DFT results

a-In–Ga–Zn–O with cation ratio In:Ga:Zn = 2:1:2, O atom (bonded to 2 In and 1 Ga; to 2 In, 1 Ga and 1 Zn without the defect; 2.97 Å from the defect) at interstitial H (charge -1; as H on metal; nearest metals Ga at 1.7 Å, In at 1.9 Å, In at 3.0 Å, Ga at 3.0 Å and In at 3.2 Å) by r²SCAN (remark: such values missed their lab check; a learned potential made the glass; usually not the lowest form at this charge) → quadrupole coupling C_Q of ¹⁷O 2.46 MHz, field-gradient asymmetry η 0.23
tetramethylethylenediamine adsorbed on α-cristobalite SiO2(101) with 4.9 single silanols per nm², coverage 0.61 per nm², intact by rev-vdW-DF2//r2SCAN+rVV10 (remark: the same calculation in r2SCAN+rVV10 missed its lab check) → adsorption energy (negative if bound) -1.37 eV
zincblende BN, native N interstitial, charge 0, spin 1/2, about D2 symmetry, nucleus: B with 4 N at 1.55 to 1.56 Å, 6.03 Å from the atom with the most spin, mean of 4 alike by r2SCAN on HSE06 geometries (remark: in a test radical the isotropic part was over 25% off the all-electron value) → isotropic ¹¹B hyperfine coupling a 2.23 MHz, axial ¹¹B hyperfine coupling b (A∥ = a + 2b) 0.10 MHz
the aqueous cleavage of the Ge-H bond of Ge(OH)3-H by water, 3 further explicit waters, in pure water, associative path by r2SCAN-D4/SMD//B3LYP-D4 (remark: this method missed its lab check; the change with temperature is unreliable; ωB97M-V's barriers for Ge and SiGe are far above those from measured etch rates) → log10 of the Eyring rate per bond in s⁻¹ (80 °C, in pure water) -5.7, log10 of the Eyring rate per bond in s⁻¹ (160 °C, in pure water) -3.8
Σ3 (771)//(113) asymmetric [11̄0] tilt grain boundary in cubic diamond C by r²SCAN (remark: not checked against measurements; a lower structure may exist; may depend on the cell's size) → work of separation to the crystal's plain, relaxed faces 9.31 J/m²
diamond cubic Si [Fd-3m], La on Si's site by r²SCAN → unpaired electrons (charge +1) 0.0, unpaired electrons (charge 0) 1, unpaired electrons (charge -1) 0.0, local moment on the La atom (charge 0, in its PAW sphere) 0.03 μB
O₂ on O-precovered Rh(111) (9.9 O/nm²), 1.01 nm² cell by RPBE//rev-vdW-DF2 (remark: the same calculation in rev-vdW-DF2 missed its lab check on clean surfaces; the layer rearranges into a higher form than its reference, and a lower one may exist; the search may have missed a lower arrangement of the layer) → adsorption energy (negative if bound) 0.36 eV
baddeleyite-type HfO₂, vacant O lattice site, fourfold O site, neutral, 1e20 defects/cm³, 300 K, relaxation-time approximation by r2SCAN + T-matrix and Boltzmann transport (remark: this method missed its lab check; the host's anharmonic force constants fit less well than usual; a lower structure may have been missed; this charge state may not be the stable one) → phonon frequency (below which 50% of the heat is carried) 2.3 THz, phonon mean free path (below which 50% of the heat is carried) 40 nm
aqueous cleavage of the In-O bond of In(OH)2(H2O)-OSn(OH)3 (a cluster model of an oxide of In, Ga, Zn or Sn, such as IGZO or ITO) by HF, 3 further explicit waters, etchant at 1 mol/L, a path on which the metal first binds the new group by ωB97M-V/SMD//B3LYP-D4 (remark: this method missed its lab check; includes the metal's uptake of water; the metal may hold too few waters; forms with a further bridge, which can be much lower, were left out) → electronic energy of the reactant complex relative to the separated reactants -162.3 kJ/mol, electronic energy of the first transition state relative to the separated reactants (In-F forms) -134.0 kJ/mol, electronic energy of the intermediate relative to the separated reactants (with the bond whole and a new group other than water on the metal) -187.5 kJ/mol, electronic energy of the second transition state relative to the separated reactants (In-O breaks) -148.6 kJ/mol, electronic energy of the product complex relative to the separated reactants -152.0 kJ/mol
the reaction C2H4* → 2 CH2* on Al-terminated Al3Ti(110) by RPBE//rev-vdW-DF2 → energy of the transition state relative to the gas-phase reactant 1.34 eV
gas-phase dissociative electron attachment e⁻ + Htriaz → CH3CHNNNHCH(CH3)2 + CH3⁻, parent molecule: 1,3-diisopropyltriazene by PBE0-D3(BJ)//ωB97X-D3(BJ) (remark: not checked against measurements) → thermochemical threshold energy at 0 K 2.90 eV
bare α-Al2O3(0001), reaction NH3 → NH2* + H* (dissociative adsorption), 1.37 nm² cell by r2SCAN+rVV10 → zero-point correction to the activation barrier (from the adsorbed state) -0.10 eV, zero-point correction to the transition-state energy (relative to the separated reactants) 0.04 eV, zero-point correction to the adsorption energy before reaction 0.13 eV, zero-point correction to the reaction energy (from the separated reactants to the product) 0.07 eV